| Formula | Space group | System | Theory | Result |
|---|---|---|---|---|
| trigonal Co$_{6}$NiTa$_{2}$V$_{2}$ intermetallic | P3m1, No. 156 | ε$_{biax}$ = -1.5% in the (0001) plane | r2SCAN | average DOS within approximately ±0.4 eV of the Fermi level 0.814 states/eV per atom; strain energy E$_{s}$ 8.547 meV atom⁻¹; mean in-plane normal stress in the tension-positive convention -7.610 GPa |
| trigonal NbVS$_{2}$Se$_{2}$ | P$\bar{3}$m1, No. 164 | magnetic moments reversed on every other (0001) plane | optB86b-vdW | average DOS within approximately ±0.4 eV of the Fermi level 0.623 states/eV per atom; maximum local spin moment 0.738 μ_B |
| monoclinic La$_{8}$Pd$_{2}$Se$_{2}$S$_{3}$O | C2/m, No. 12 | P = 3 GPa | PBEsol | average DOS within approximately ±0.4 eV of the Fermi level 0.566 states/eV per atom |
| tetragonal barium niobium oxide Ba$_{2}$Nb$_{5}$O$_{9}$ | P4/mmm, No. 123 | - | vdW-DF-cx | average DOS within approximately ±0.4 eV of the Fermi level 0.209 states/eV per atom |
| tetragonal BaSrZrTaO$_{6}$ | P4$_{2}$/mmc, No. 131 | - | GAM | average DOS within approximately ±0.4 eV of the Fermi level 0.207 states/eV per atom |
| cubic Zr$_{4}$Ni$_{5}$Ag$_{3}$Sn$_{4}$ intermetallic | P$\bar{4}$3m, No. 215 | - | LDA | average DOS within approximately ±0.4 eV of the Fermi level 0.390 states/eV per atom |
| CoGe2 | Cmce | - | vdW-DF2 | average DOS within approximately ±0.4 eV of the Fermi level 0.466 states/eV per atom |
| Hf3ZrIn2C2 | P-3m1 | - | optB88-vdW | average DOS within approximately ±0.4 eV of the Fermi level 0.310 states/eV per atom |